First-principles data

## langasite-type Ca3Ga3Si2TaO14
WC results
remark: doubtful: it includes the strain energy of another functional's geometry
enthalpy of formation: -2.7 eV atom⁻¹

## Sn3Sb2Se6 [P-31m]
r²SCAN-L results
enthalpy of formation: -0.3 eV atom⁻¹

## WRe2S2Se4 [Cm]
r²SCAN+D3(BJ) results
enthalpy of formation: -0.5 eV atom⁻¹

## InBr2I [P63/mmc]
MACE-MPA-0 (machine-learned potential) results
remark: doubtful: it relaxed to a cell whose proportions differ from the given one's by over 8%
enthalpy of formation: -0.6 eV atom⁻¹

## Sc3Pd2Ni [P4/mmm]
DFT-LDA results
enthalpy of formation: -0.8 eV atom⁻¹

## RaBe2AsP [Cmcm]
GGA-PBEsol results
enthalpy of formation: -0.6 eV atom⁻¹

## CaAg4Sb2 [R-3m]
optB88-vdW results
enthalpy of formation: -0.3 eV atom⁻¹

## Zn2TiGeO6 [R3]
N12 results
enthalpy of formation: -2.0 eV atom⁻¹

## InGaAlP3 [C222_1]
PET-OMAD-S+D3(BJ) (machine-learned potential) results
enthalpy of formation: -0.3 eV atom⁻¹

## BaAg2AlSn [Imm2]
DFT-LDA results
remark: doubtful: it includes the strain energy of another functional's geometry
enthalpy of formation: -0.3 eV atom⁻¹

## HfW2N2 [Immm]
HSE06 hybrid DFT results
enthalpy of formation: -0.5 eV atom⁻¹

## Ti3Mo2 [I4/mmm]
HSE06 hybrid DFT results
enthalpy of formation: 0.0 eV atom⁻¹

## Ba3La4O9 [R3]
BEEF-vdW results
enthalpy of formation: -3.2 eV atom⁻¹

## KMg2Cd2Sb3 [R-3m]
r2SCAN meta-GGA results
enthalpy of formation: -0.5 eV atom⁻¹

## Mg2Zn2CdO5 [Cm]
MACE-MPA-0 (machine-learned potential) results
enthalpy of formation: -1.9 eV atom⁻¹

## Ga7P2As3Sb2 [R3m]
PET-MAD-S 1.6 (machine-learned potential) results
enthalpy of formation: -0.4 eV atom⁻¹

## ZrSiC2 [P3m1]
PET-OMAD-S (machine-learned potential) results
enthalpy of formation: 0.0 eV atom⁻¹

## RhCuAl6 [Cmmm]
PET-OMAD-S (machine-learned potential) results
enthalpy of formation: -0.3 eV atom⁻¹

## CdSnPAs [R3m]
r²SCAN+D3(BJ)-ATM results
enthalpy of formation: -0.1 eV atom⁻¹

## ScZrSn [I4mm]
OFR2 results
remark: doubtful: it relaxed to a cell whose proportions differ from the given one's by over 8%
enthalpy of formation: -0.4 eV atom⁻¹

## Sc3IrIn2Al3 [P-62m]
GGA-PBEsol results
enthalpy of formation: -0.6 eV atom⁻¹

## strontium molybdate(VI) [Cmcm]
GGA-PBEsol results
enthalpy of formation: -2.6 eV atom⁻¹
experimental value: SrMoO4 (I41/a): formation enthalpy = -1561.1 kJ/mol (298 K)

## C7Ge4Si [P3m1]
GGA-PBEsol results
enthalpy of formation: 0.8 eV atom⁻¹

## Rh4SiP [R-3m]
GGA-PBEsol results
enthalpy of formation: -0.8 eV atom⁻¹